First-principles data

Compound  Symmetry  System  Theory  Remark  Result
the gas-phase dissociative electron attachment e⁻ + ZnEtCl → ZnEt⁻ + Cl  -  -  r²SCAN-D4//ωB97X-D3(BJ)  not checked against measurements  Eth (thermochemical, 0 K) 3.93 eV
gas-phase formation of Hf(C₂H₅)Cl₃ and Al(C₂H₅)₂Cl from HfCl₄ and Al(C₂H₅)₃ via ligand exchange  -  -  ωB97X-D3(BJ)  -  Hf–C internuclear separation for the new bond in the first-listed product 2.17 Å; MBO(Hf–C) for the new bond in the first product 1.07; Hf Hirshfeld charge (first product) 0.67 e; Al-Cl distance (new bond, second product) 2.11 Å; Mayer's bond order for the new aluminum-chlorine bond in the second-listed product 1.14; Hirshfeld charge on Al in the second product 0.56 e
the gas-phase dissociative ionization e⁻ + Cu(OH)2 → Cu(OH)⁺ + OH + 2 e⁻  -  -  PBE0-D3(BJ)//ωB97X-D3(BJ)  not checked against measurements  Eth (thermochemical, 0 K) 12.20 eV
ZrCl₄ on clean anatase TiO₂(101)  -  coverage 0.86 per nm², intact  RPA+rSE@PBEsol//r²SCAN+rVV10  not checked against measurements  adsorption energy, negative when adsorption is favourable -3.21 eV
β-Si3N4(0001) with 6.0 OH and 6.0 NH per nm²  -  tricarbonyl(trimethylenemethane)ruthenium adsorbed on a full inhibitor layer of (dimethylamino)trimethylsilane (bound by SiMe3(NMe2) + H* → SiC3H9* + C2H7N; 2.0 per nm²), less one molecule per cell,, 1.50 nm² cell, gas at 10 Pa  transition-state theory on r²SCAN+rVV10  not checked against measurements; the slab has a lower form; with estimated vibrations  log10 of the equilibrium fractional coverage by the intact molecule at 250 °C, ignoring reactions -7.7
reaction MoH2Cp2* → MoH2(cyclo[CCHCHCHCH])(Cp)* + H* on Si-terminated tetragonal MoSi2(112) precovered with 15.7 Si per nm²  -  1.65 nm² cell  optB88-vdW//rev-vdW-DF2  the same calculation in rev-vdW-DF2 missed its lab check on clean surfaces' barriers; the barrier may be far too high, as the path may not begin at the reactant's lowest pose; the surface itself rearranges; the layer rearranges into a lower form than its reference; the search may have missed a lower arrangement of the layer; the layer is metastable; the clean surface's value is doubtful; it binds differently on the clean surface  transition-state destabilization relative to the clean surface, both energies referenced to the gas (positive = less stable) 0.28 eV
monoclinic ZrO₂(1̄11) hydroxylated to 4.5 bridged OH groups/nm²  -  surface Zr atom (bonded to 6 O, and to N of the adsorbate; 1.8 Å below the adsorbate-free surface's top heavy atom) beside intact adsorbed aniline, coverage 0.75 per nm²  r²SCAN+rVV10  a bond of the surface opens  shortest Zr–O bond length 2.08 Å; largest bonded Zr–O distance 2.22 Å; d(Zr–N_ads) 2.44 Å
Si(110) surface with its remaining dangling bonds terminated by H  -  reaction Ge2H6(g) → GeH3* + GeH3* (dissociative adsorption) at two bonded surface atoms (bare Si and bare Si), 1.25 nm² cell  transition-state theory on r²SCAN+rVV10  this method missed its lab check on barriers  log10 k (s⁻¹) for barrier crossing from the adsorbed state, 800 °C 10.9; log10 k (s⁻¹) for barrier crossing from the adsorbed state, 1000 °C 11.2
(0001)-oriented wurtzite Al₀.₆₇Sc₀.₃₃N between shorted (111)-oriented aluminum electrodes  -  8 cation planes thick, ordered alloy with zigzag chains of the rarer cation, fcc Al strained to fit the film, abrupt single-domain model, with 1/3 F added for each outermost cation at its top interface, polarized toward the top interface  LDA on r²SCAN+rVV10 geometries  not checked against measurements; an electrode reconstructed; an electrode reconstructed in the reference capacitor; includes any change in the interface's reconstruction  energy change from the stoichiometric interface (relative to F2 at 0 K, uncorrected) -4.34 eV per F added
SiBrCl₃* → SiBrCl₂* + Cl* on the Si-terminated tetragonal WSi₂(112) surface  -  -  r²SCAN+rVV10//rev-vdW-DF2  not checked against measurements  energy change of the surface reaction, each species adsorbed on its own -1.68 eV
zinc-blende GaAs  F4̄3m  copper interstitial  r²SCAN with HSE06 band edges  a lower state may be missing  max. stable charge state q 1 e; lower limit of the stable charge states 0.00 e
wurtzite AlN  P6₃mc  silicon dopant on an aluminum site, net spin 1 μB at charge 0 and 0 μB at charge -1  DD-r²SCAN + one-dimensional multiphonon theory with HSE06 coupling  one charge is never the lowest (negative U); a lower electronic state was found; such values missed their lab check badly, and real capture can be far faster  electron capture cross section by direct multiphonon emission at 300 K for the defect in charge state 0 1.7e-16 cm²
electron-induced cleavage of a free RuH₂(CO)₄ molecule into neutral RuH₂(CO)₃, the CO⁺ fragment ion and 2 outgoing electrons  -  -  ωB97M-V//ωB97X-D3(BJ)  not checked against measurements  Eth (thermochemical, 0 K) 15.72 eV
NbH₂* → NbH* + H* on the Si-terminated NbSi₂(101̄2) surface  -  -  optB88-vdW//rev-vdW-DF2  the same calculation in rev-vdW-DF2 missed its lab check; the surface itself rearranges  Ea from the adsorbed reactant 0.47 eV
the aqueous cleavage of the Si-N bond of Si(CH2SiH3)(OH)2-NHSiH3 (a cluster model of SiCN) by HF with H3O⁺  -  3 further explicit waters, etchant at 1 mol/L, its parts already together, associative path  LC-ωPBE-D3(BJ)/SMD//B3LYP-D4  this method missed its lab check; the change with temperature is unreliable; ωB97M-V's Si-N barriers are far below those from measured etch rates  common logarithm of the transition-state theory (TST) rate per bond per second with 1 molar pre-associated etchant at 80 °C 7.4
reaction H₂* → 2 H* on Si-terminated NiSi₂(111)  -  -  r²SCAN+rVV10//rev-vdW-DF2  the same calculation in rev-vdW-DF2 missed its lab check  Ea from the adsorbed reactant 0.79 eV; transition-state energy referenced to the vapour-phase reactant 0.74 eV
the reaction C2H5* → CH3* + CH2* on Sc/Si-terminated ScSi(010) (axes c < a < b)  -  -  r²SCAN+rVV10//rev-vdW-DF2  not checked against measurements; the program warned about an electronic state  energy change of the surface reaction, each species adsorbed on its own 0.62 eV
monoclinic HfO₂  P2₁/c  phosphorus dopant on an oxygen site, on the O site with 4 Hf neighbours at a mean 2.20 Å, net spin 0 μB at charge +5 and 1 μB at charge +4, in a metastable form at charge +5  DFT-HSE06  it has rearranged away from the named sites; one charge is never the lowest (negative U); an unsure charge correction  (5+/4+) charge transition level above the VBM 2.19 eV; (5+/4+) charge transition level below the CBM 3.53 eV
NiAl  Pm-3m  Hf migration by the vacancy mechanism, on Al's site, paired with a vacancy of Al  DFT-r2SCAN  not checked against measurements; an upper bound; activation energies built on it missed their lab check  3D migration barrier 2.25 eV; E_saddle,max (solute hops) − E_min (solute–vacancy pair) 1.42 eV
amorphous In-Ga-Zn oxide (In:Ga:Zn = 1:2:1)  -  Ga atom (neighbours O at 1.87, 1.91 and 1.92 Å; nearest metal Zn at 2.99 Å; 1.64 Å from the defect) with the most spin in its sphere at an O vacancy (charge +1; the missing O was bonded to 2 Ga and 1 Zn; nearest metals Ga at 1.6 Å, Zn at 2.6 Å, Ga at 2.7 Å, Ga at 2.9 Å and Ga at 3.1 Å)  HSE06 on r²SCAN geometries  a learned potential made the glass; this form is never the stable one in HSE06  s-orbital spin population in the atom's PAW sphere 0.166 electrons; p-projected spin density integrated over the atomic PAW sphere 0.117 electrons; d component of the site-projected spin magnetisation (PAW sphere) 0.009 electrons
wurtzite GaN  P63mc  Ge on Ga's site next to a vacancy of Ga, charge +1, spin 3/2, about C1 symmetry, nucleus: Ga with 4 N at 1.93 to 1.94 Å, 3.89 Å from the atom with the most spin, mean of 3 alike  DFT-HSE06  the ground state is unsure  ⁶⁹Ga quadrupolar coupling constant CQ 11.2 MHz; EFG asymmetry parameter η 0.35; site spin magnetisation (Voronoi-cell integration) -0.004 electrons; s-orbital spin population in the atom's PAW sphere -0.006 electrons; p-projected spin magnetization within the atom's PAW sphere -0.011 electrons; Nd↑ − Nd↓ in the atom's PAW sphere 0.009 electrons
Si₃N₄ on polar-face Al₀.₂₅Ga₀.₇₅N  -  Si atom (bonded to 3 N at 1.76 to 1.82 Å; 1.6 Å from the defect's centre; 3.8 Å into the amorphous Si3N4 from the interface at the metal face (0001) of Al0.25Ga0.75N) at an N vacancy (charge -1; 3.4 Å into the amorphous Si3N4 from the interface at the metal face (0001) of Al0.25Ga0.75N) in a stack  r²SCAN ΔSCF on HSE06 geometries  atoms' shifts narrowly missed their lab check; one small model of the interface; the frozen core made Si's shifts 12% too large in test molecules  Si 2p binding energy shift with respect to the same atom without the defect -2.02 eV
the aqueous cleavage of the Si-O bond of SiF3-OSi(OH)2F (a cluster model of SiO2) by water (helped by H3PO4)  -  3 further explicit waters, etchant at 1 mol/L, associative path  ωB97M-V/C-PCM//B3LYP-D4  this method missed its lab check; the change with temperature is unreliable; rough, as its top isn't a saddle  log10 of the Eyring rate constant per bond (s⁻¹) at 80 °C and 1 M etchant 3.4; log10 of the Eyring rate constant per bond (s⁻¹) at 160 °C and 1 M etchant 3.1
single Ru atom on freestanding 1T-HfS₂ monolayer with one S vacancy in the top S layer  -  where it lands from above, in a periodic sheet of 47 atoms  HSE06+rVV10 on r²SCAN+rVV10 geometries  -  ε_HOMO relative to E_vac on the atom's side -6.03 eV; energy of the lowest unoccupied state referenced to the atom-side vacuum level -4.75 eV
orthorhombic RuScSi  -  (010) top surface, current along [100], single crystal with fully diffuse surfaces  r²SCAN + a Boltzmann size-effect model  not checked against measurements; its bulk resistivity comes from a calculation that missed its lab check  ρ_film (5 nm, 295 K) 165 micro-ohm cm; ρ_film (10 nm, 295 K) 148 micro-ohm cm; ρ_film (20 nm, 295 K) 140 micro-ohm cm
gas-phase dissociative ionization e⁻ + ZrCl3(OiPr) → ZrCl2(OiPr) + Cl⁺ + 2 e⁻  -  -  r²SCAN-D4//ωB97X-D3(BJ)  not checked against measurements  Eth (thermochemical, 0 K) 18.07 eV
dissociation of adsorbed NHN into adsorbed NH and N on Ni(111)  -  -  harmonic transition-state theory on optB88-vdW//rev-vdW-DF2  the same calculation in rev-vdW-DF2 missed its lab check on barriers  log10 kf(200 °C) in s⁻¹ 5.1; log10 kf(300 °C) in s⁻¹ 6.3; log10 kf(400 °C) in s⁻¹ 7.2; log10 of the site-normalized backward rate constant in s⁻¹ at unit coverages, 300 °C -4.2
a-Al₂O₃ slab with 7.2 surface OH per nm²  -  reaction O-H* + MoOCl4 → O-MoOCl3* + HCl, 1.11 nm² cell, gas at 10 Pa  transition-state theory on HSE06-D3(BJ)//r²SCAN+rVV10  r2SCAN+rVV10 missed its lab check on sticking probabilities; includes a surface proton's move; one patch of a glass that a learned potential made; other bonds change too; the slab has a lower form  common logarithm of the net per-site reaction rate in s⁻¹ at 150 °C, competition from other reactions ignored 4.2; common logarithm of the net per-site reaction rate in s⁻¹ at 250 °C, competition from other reactions ignored 4.2; common logarithm of the net per-site reaction rate in s⁻¹ at 350 °C, competition from other reactions ignored 4.1; common logarithm of the net per-site reaction rate in s⁻¹ at 450 °C, competition from other reactions ignored 4.1
CH₃CH(CH₂)CH₃ adsorbed on Al-terminated θ-CuAl₂(001)  -  1.46 nm² cell  r²SCAN+rVV10//rev-vdW-DF2  not checked against measurements; the surface itself rearranges  mean reaction energy per adsorbate for forming the adlayer from CH₄(g) and H₂(g), at 3.4 nm⁻² 2.18 eV; mean reaction energy per adsorbate for forming the adlayer from CH₄(g) and H₂(g), at 4.1 nm⁻² 2.14 eV; mean reaction energy per adsorbate for forming the adlayer from CH₄(g) and H₂(g), at 4.8 nm⁻² 2.33 eV; mean reaction energy per adsorbate for forming the adlayer from CH₄(g) and H₂(g), at 5.5 nm⁻² 2.62 eV
gaseous SiMe3(Me-amd)⁺  -  doublet, cation of: (N,N'-dimethylacetamidinato)trimethylsilane  ωB97X-D3(BJ)  -  Si(center)–C(ligand) distance 1.852 Å; minimum Si–N distance between central atom and ligand 1.902 Å; longest center-to-ligand Si–N distance 2.825 Å; C-Si-C bond angle (min.) 110 degrees; maximum bond angle θ(C-Si-C) 117 degrees; smallest angle between Si–C and Si–N bonds at the same Si atom 80 degrees
reaction [Cu(C₂HO₄)(H₂O)₂](aq) ⇌ [Cu(C₂O₄)(H₂O)]⁻(aq) + H₂O + H⁺(aq)  -  ligand, in any protonation state: oxalate  r²SCAN-D4/SMD//B3LYP-D4 with 12 explicit outer waters  the same calculation in ωB97M-V/SMD missed its lab check; the method's mean absolute error on like measurements is 2.6 log units  acid dissociation exponent at 25 °C 1.4
Mn impurity at the fcc Cu Σ9[11̄0](111)/(1̄1̄5) asymmetric tilt grain boundary  -  one solute atom per 1.00 nm²  DFT-r2SCAN  not checked against measurements  FS segregation energy with the solute in its most stable site on either fracture surface, substitutional site in bulk Cu as zero (negative = bound) -0.22 eV